Calculated properties

Si27C18O45H54 model of organosilicate glass (SiCOH) with a methyl-to-silicon ratio of 2:3, reaction Si-O + H2O → Si-OH + H-O of one molecule with one Si-O bond, single typical site: bond length 1.61 Å, Si under attack with 4 O neighbors, departing O with 2 Si neighbors and a bond angle of 145°
functional: rev-vdW-DF2 on r²SCAN+rVV10 geometries
remark: not checked against measurements; the glass is a bond-switching model
energy of the molecular precursor state relative to the gas-phase molecule plus the empty glass: -0.44 eV

hydrogenated amorphous silicon carbonitride (SiCN:H) with 39% H (modelled as Si36N22C28H54), reaction Si-C + H2 → Si-H + H-C of one molecule with one Si-C bond, at one 1.92 Å bond picked for a low transition state, with the attacked Si bonded to 2 N and 2 C, and the leaving C to 1 H and 3 Si at angles of 93°, 102° and 146° to the bond
functional: r²SCAN+rVV10
remark: not checked against measurements; the glass is a bond-switching model
energy of the molecular precursor state relative to the gas-phase molecule plus the empty glass: -0.11 eV